{"formula": "Au2AgSn2", "sg": "P3m1", "xc": "HSE06", "remark": "doubtful: it includes the strain energy of another functional's geometry", "formation energy [eV per atom]": -0.02}
{"formula": "Sr2Ge", "sg": "Fm-3m", "xc": "SevenNet-0 (machine-learned potential)", "wavenumber of the lowest-lying optical phonon at the Brillouin zone centre (negative if imaginary) [cm⁻¹]": 92.49}
{"formula": "Cd7Se5Te2", "sg": "R3m", "xc": "r²SCAN", "effective mass of electrons [m0]": 0.09}
{"formula": "Rb2P5N", "sg": "Fmmm", "xc": "GGA-PBEsol", "V/N [Å³ per atom]": 30.3}